First-principles data

DFT (r2SCAN) gives ordered AlP₀.₅As₀.₅ (No. 12) a density of 2.961 g/cm³, a mean distance to the nearest neighbour of 2.371 Å, a lattice constant a of 13.51 Å, a lattice constant b of 3.944 Å, a lattice constant c of 6.830 Å and a β of the conventional cell of 99.67 °. DFT (r2SCAN) predicts that Hf5Zr3S4 (Cm) has a density of 9.101 g/cm³, a mean distance to the nearest neighbour of 2.589 Å, a lattice constant a of 12.00 Å, a lattice constant b of 6.924 Å, a lattice constant c of 5.685 Å and a β of the conventional cell of 90.04 °. hybrid DFT (HSE06) predicts that Sn₄AsI₅ (No. 12) has a density of 5.118 g/cm³, a mean distance to the nearest neighbour of 3.065 Å, a lattice constant a of 19.78 Å, a lattice constant b of 4.445 Å, a lattice constant c of 8.957 Å and a β of the conventional cell of 102.6 °. hybrid DFT (HSE06) gives Lu₃AgO₆ (lutetium silver oxide) (No. 2) a density of 9.410 g/cm³, a mean distance to the nearest neighbour of 2.084 Å, a lattice constant a of 3.471 Å, a lattice constant b of 5.453 Å, a lattice constant c of 6.962 Å and a mean distance from the Ag site to its 4 nearest neighbours of 1.986 Å. DFT-PBEsol gives intermetallic LaY₄Cd (No. 123) a density of 5.648 g/cm³, a mean distance to the nearest neighbour of 3.373 Å, a lattice constant a of 3.593 Å, a lattice constant c of 13.82 Å and a mean distance from the Cd site to its 8 nearest neighbours of 3.196 Å. DFT (r2SCAN) gives MoNb₄C₂N₃ (No. 187) a density of 8.148 g/cm³, a mean distance to the nearest neighbour of 2.217 Å, a lattice constant a of 2.964 Å, a lattice constant c of 14.30 Å and a mean distance from the Mo site to its 6 nearest neighbours of 2.195 Å. DFT (r2SCAN) predicts that InGa₂AuAs₄ (indium gallium gold arsenide) (No. 25) has a density of 6.385 g/cm³, a mean distance to the nearest neighbour of 2.493 Å, a lattice constant a of 4.053 Å, a lattice constant b of 4.061 Å, a lattice constant c of 11.86 Å and a mean distance from the Au site to its 4 nearest neighbours of 2.513 Å. DFT (r2SCAN) gives intermetallic Nb₃In (No. 123) a density of 8.665 g/cm³, a mean distance to the nearest neighbour of 2.873 Å, a lattice constant a of 3.436 Å, a lattice constant c of 6.390 Å and a mean distance from the Nb site to its first shell of neighbours of 2.976 Å.